crystal; symmetry; case; experimental value; theory; remark; result
B2 NiTi; Pm-3m; -; -; DFT (PBEsol); without LO-TO splitting; maximum zone-center phonon frequency (no LO-TO splitting) 214 cm^-1
CrTaN2; P4/mmm; on the lattice of TiTaN2; -; AM05; -; calculated energy gap 0.00 eV
BN; -; sheet, +1% biaxial strain in its plane; -; DFT (PBE); -; E_vac − E_VBM 5.86 eV
NbMoTe4; -; sheet, -0.5% biaxial strain in its plane; -; DFT (PBE); -; "mean nearest-neighbour distance 2.781 Å; height difference Δz between the highest and lowest atoms 4.277 Å; min. Mo–1NN distance 2.729 Å; maximum first-shell bond length around molybdenum 2.921 Å"
ZrTi2VC4; Pmmm; -; -; DFT (r2SCAN); doubtful: it includes the strain energy of another functional's geometry; heat of formation -0.85 eV/atom
WReO6; P4/mmm; -; -; MACE-MPA-0 (machine-learned potential); -; "shear modulus (VRH average) 115.7 GPa; E_VRH 293.1 GPa; νH 0.267; longitudinal sound velocity vl (polycrystalline) 7.257 km/s; polycrystalline shear wave velocity 4.092 km/s; Debye temperature from elastic constants 562.3 K"
Ba2LaCu2BiO7; Pmm2; -; -; WC; doubtful; average DOS within approximately ±0.4 eV of the Fermi level 0.195 states/eV per atom
TiVMnFe; P4mm; -; -; DFT (PBEsol); -; "lattice constant a 2.872 Å; c lattice constant 5.771 Å; crystallographic density Dx 7.312 g cm⁻³; mean nearest-neighbour distance 2.470 Å"
B4As3Sb; Cm; (001) plane strained biaxially by -3%; -; AM05; -; atomic volume 14.2 Å³ per atom
KV2O5; Pmmn; -; -; PBE+U; -; net magnetization 0.12 μ_B/atom
AlSb; F-43m; +1% biaxial strain in the (111) plane; unstrained AlSb (F-43m): band gap 1.58 eV (indirect); DFT (PBEsol); -; calculated energy gap 1.01 eV
YIn2N3; C2/c; (001) plane strained biaxially by -1.5%; -; DFT (r2SCAN); doubtful; directionally averaged hole effective mass (harmonic mean) 0.544 m0